crystal  symmetry  case  functional  remark  result
rhombohedral titanium sulfide (Ti2S3)  R-3, rhombohedral  P substitutional on S, sublattice concentration 1/18  PBEsol  -  DOS near E_F (about ±0.4 eV) 0.569 states/eV per atom
thortveitite-type Co2As2O7  -  -  r2SCAN+rVV10  doubtful  m_e* 7.71 mₑ